Simulation summary

β-Ga2O3, lithium–hydrogen defect pair (Li_Ga–H_i), charge -1, at a 4-fold site of Ga, Cs symmetry, local vibrational mode: the highest of 2, mainly a stretch of O-H | RPBE at r2SCAN's lattice | harmonic vibrational wavenumber: 3586 1/cm